DFT results

| formula | case | method | remark | change in N 1s binding energy on introducing the defect (initial-state model, single atom, higher in value of 2 kinds of site 2.9 Å from the defect centre) [eV] | defect-induced initial-state N 1s binding-energy shift for one atom 3.1 Å from the defect center (lower-valued of 2 site types at that distance) [eV] | change in N 1s binding energy on introducing the defect (initial-state model, single atom, higher in value of 2 kinds of site 3.1 Å from the defect centre) [eV] | defect-induced initial-state N 1s binding-energy shift for one atom 3.4 Å from the defect center (lower-valued of 2 site types at that distance) [eV] | change in N 1s binding energy on introducing the defect (initial-state model, single atom, higher in value of 2 kinds of site 3.4 Å from the defect centre) [eV] | initial-state Si 2p XPS shift produced by the defect at a single atomic site 3.5 Å from its center [eV] |
|---|---|---|---|---|---|---|---|---|---|
| Si3N4 on the polar faces of GaN | N dangling bond (backed by two Si) (charge -1; 3.2 Å into the amorphous Si3N4 from the interface at the Ga face (0001) of GaN; nearest its centre are N at 0.0 Å, Si at 1.7 Å and Si at 1.7 Å) in a stack | PBEsol on HSE06 geometries | atoms' shifts narrowly missed their lab check; one small model of the interface; the defect has rebonded away from its first site | -0.21 | -0.27 | -0.13 | -0.46 | -0.26 | -0.21 |